DFT results

r2SCAN gives PdTe3 (R-3m, #166) a ΔEf of -0.18 eV/atom.
r²SCAN+rVV10 predicts that TaS (I41md) has a ΔEf of -0.86 eV/atom.
r²SCAN+rVV10 gives Sc5GeTe4 (I4/m, #87) a ΔEf of -1.29 eV/atom.
r2SCAN gives La7YZr6N14 (R-3, #148) a ΔEf of -1.75 eV/atom.
r²SCAN+rVV10 predicts that CdIn2SnN4 (I-42m) has a ΔEf of -0.04 eV/atom.
r2SCAN gives La13Nd6O28 (P-3m1, #164) a ΔEf of -3.59 eV/atom.
r2SCAN predicts that MoSi2-type Zr2Pd (I4/mmm) has a ΔEf of -0.49 eV/atom.
r2SCAN predicts that TmMnFe5Sn6 (Cmm2, #35) has a ΔEf of -0.10 eV/atom.
r2SCAN gives europium(II) metaborate (Pbcn, #60) a ΔEf of -2.87 eV/atom.
r²SCANh gives Zn15Sn8GeSi8As32 (P-4) a ΔEf of -0.24 eV/atom.
r²SCAN+rVV10 predicts that Al2GeTe2 (P-3m1, #164) has a ΔEf of -0.37 eV/atom.
SCAN gives ThMn2SiC (Cmcm, #63) a ΔEf of -0.47 eV/atom.